{"compound": "TaTe4", "space_group": "P4/mcc", "system": "-3.6% biaxial strain in the (001) plane", "method": "PBEsol", "relative change in the (001) interplanar spacing [%]": 1.042}